AlAsCrO6 (space group P-31c) / r²SCAN+U / average atomic basin volume of aluminum from Bader analysis 3.1 Å^3 / average atomic basin volume of chromium from Bader analysis 7.3 Å^3 / average atomic basin volume of arsenic from Bader analysis 5.7 Å^3 / average atomic basin volume of oxygen from Bader analysis 11.0 Å^3
K3O8V (space group I-42m) / DFT (r2SCAN) / average atomic basin volume of potassium from Bader analysis 18.8 Å^3 / average atomic basin volume of vanadium from Bader analysis 6.2 Å^3 / average atomic basin volume of oxygen from Bader analysis 13.5 Å^3
RuBr2Cl2 (space group Cmmm) / r²SCAN+rVV10 / average atomic basin volume of ruthenium from Bader analysis 13.5 Å^3 / average atomic basin volume of bromine from Bader analysis 28.4 Å^3 / average atomic basin volume of chlorine from Bader analysis 27.4 Å^3
AsF5Sr (space group Pbcm) / DFT (r2SCAN) / average atomic basin volume of strontium from Bader analysis 16.3 Å^3 / average atomic basin volume of arsenic from Bader analysis 14.9 Å^3 / average atomic basin volume of fluorine from Bader analysis 14.4 Å^3
Ac2BiH3 (space group C2/m) / DFT (r2SCAN) / average atomic basin volume of actinium from Bader analysis 26.2 Å^3 / average atomic basin volume of bismuth from Bader analysis 46.5 Å^3 / average atomic basin volume of hydrogen from Bader analysis 10.5 Å^3
PdAu4In2 (space group Cmmm) / DFT (r2SCAN) / average atomic basin volume of palladium from Bader analysis 17.1 Å^3 / average atomic basin volume of gold from Bader analysis 20.8 Å^3 / average atomic basin volume of indium from Bader analysis 17.4 Å^3
LiFeSi2O6 (space group C2/c) / r²SCAN+U / average atomic basin volume of lithium from Bader analysis 3.5 Å^3 / average atomic basin volume of iron from Bader analysis 7.6 Å^3 / average atomic basin volume of silicon from Bader analysis 2.7 Å^3 / average atomic basin volume of oxygen from Bader analysis 14.7 Å^3
In14MgZn (space group P4/mmm) / DFT (r2SCAN) / average atomic basin volume of magnesium from Bader analysis 8.6 Å^3 / average atomic basin volume of zinc from Bader analysis 20.3 Å^3 / average atomic basin volume of indium from Bader analysis 26.6 Å^3
F7GdPt (space group P21/c) / DFT (r2SCAN) / average atomic basin volume of gadolinium from Bader analysis 13.8 Å^3 / average atomic basin volume of platinum from Bader analysis 12.1 Å^3 / average atomic basin volume of fluorine from Bader analysis 14.2 Å^3
CuPtZn2 (space group I4/mmm) / DFT (r2SCAN) / average atomic basin volume of platinum from Bader analysis 19.5 Å^3 / average atomic basin volume of copper from Bader analysis 11.6 Å^3 / average atomic basin volume of zinc from Bader analysis 11.2 Å^3
CuAlSi (space group F-43m) / DFT (r2SCAN) / average atomic basin volume of copper from Bader analysis 18.5 Å^3 / average atomic basin volume of aluminum from Bader analysis 6.8 Å^3 / average atomic basin volume of silicon from Bader analysis 19.1 Å^3
AsNi4Sb3 (space group P-6m2) / DFT (r2SCAN) / average atomic basin volume of nickel from Bader analysis 12.4 Å^3 / average atomic basin volume of antimony from Bader analysis 20.9 Å^3 / average atomic basin volume of arsenic from Bader analysis 19.1 Å^3